{"formula": "body-centered cubic Na(110) on a L12 ScRh3(110) substrate, lattice match 4", "xc": "r²SCAN+rVV10", "ideal work of separation [J/m^2]": 1.70, "closest atomic contact across the interface [Å]": 2.83, "work function difference (Na minus ScRh3) [eV]": -1.49}
{"formula": "cubic PbTe(110) on a tetragonal Si3Ge(112) [diamond structure (110)] substrate", "xc": "r²SCAN+rVV10", "ideal work of separation [J/m^2]": 1.14, "closest atomic contact across the interface [Å]": 2.56, "interfacial dipole [eV]": -0.667}
{"formula": "Zn(0001) on ZrO2(110) (polar orthorhombic hafnia structure)", "xc": "r²SCAN+rVV10", "remark": "this method failed a lab check: a work of adhesion's change between two substrates", "ideal work of separation [J/m^2]": 0.940}
{"formula": "tetragonal Mo5Si3(100) on a trirutile ZnSb2O6(100) substrate", "xc": "r²SCAN+rVV10", "remark": "this method failed a lab check: work of separation", "ideal work of separation [J/m^2]": 3.66}
{"formula": "hexagonal MnBi(10-11) on a Td-TaIrTe4(001) substrate", "xc": "r²SCAN+rVV10", "ideal work of separation [J/m^2]": 0.698, "closest atomic contact across the interface [Å]": 2.67, "work function difference (MnBi minus TaIrTe4) [eV]": -0.958}
{"formula": "P-6m2 TaN(10-10) on Pnna GeAsSe(001), fit 2", "xc": "r²SCAN+rVV10", "remark": "this method failed a lab check: work of separation", "ideal work of separation [J/m^2]": 0.328}
{"formula": "hexagonal YSi2(10-10) on a chalcopyrite CuInTe2(001) substrate", "xc": "r²SCAN+rVV10", "remark": "this method failed a lab check: work of separation", "ideal work of separation [J/m^2]": 1.24}
{"formula": "F-43m GaSb(110) on P21/c SrNb2O6(010)", "xc": "r²SCAN+rVV10", "ideal work of separation [J/m^2]": 0.336, "closest atomic contact across the interface [Å]": 1.92, "interfacial dipole [eV]": 0.641}
{"formula": "triclinic Bi4O7(010) on a trigonal MgBr2(0001) substrate", "xc": "r²SCAN+rVV10", "ideal work of separation [J/m^2]": 0.164, "closest atomic contact across the interface [Å]": 3.69, "interfacial dipole [eV]": 0.0928}
{"formula": "monoclinic ZrSe3(001) on a cubic Si(100) substrate, lattice match 3", "xc": "r²SCAN+rVV10", "ideal work of separation [J/m^2]": 0.973, "closest atomic contact across the interface [Å]": 2.34, "interfacial dipole [eV]": 0.445}
{"formula": "P63/mmc La(0001) on I4/mcm W5Si3(110)", "xc": "r²SCAN+rVV10", "ideal work of separation [J/m^2]": 2.90, "closest atomic contact across the interface [Å]": 2.95, "work function difference (La minus W5Si3) [eV]": -1.29}
{"formula": "Mo(110) deposited on Ti-terminated Ti2SC(0001)", "xc": "r²SCAN+rVV10", "ideal work of separation [J/m^2]": 4.62, "effective work of adhesion min(W_sep, 2γ_metal) [J/m^2]": 4.62, "contact angle θ [°]": 68.3, "interfacial distance [Å]": 2.39}
{"formula": "cubic Ir(111) on a rhombohedral KNdTe2(10-14) substrate, lattice match 2", "xc": "r²SCAN+rVV10", "remark": "this method failed a lab check: work of separation", "ideal work of separation [J/m^2]": 1.58}
{"formula": "cubic TiN(100) on a cubic CoCr2O4(100) substrate", "xc": "r²SCAN+rVV10", "remark": "this method failed a lab check: work of separation", "ideal work of separation [J/m^2]": 2.21}
{"formula": "chalcopyrite CuAlTe2(001) on a B1 MgO(100) substrate", "xc": "r²SCAN+rVV10", "ideal work of separation [J/m^2]": 0.207, "closest atomic contact across the interface [Å]": 3.17, "interfacial dipole [eV]": 0.354}
{"formula": "Ag(111) deposited on HfC(001)", "xc": "r²SCAN+rVV10", "ideal work of separation [J/m^2]": 1.71, "effective work of adhesion min(W_sep, 2γ_metal) [J/m^2]": 1.71, "contact angle θ [°]": 67.9, "interfacial distance [Å]": 2.44}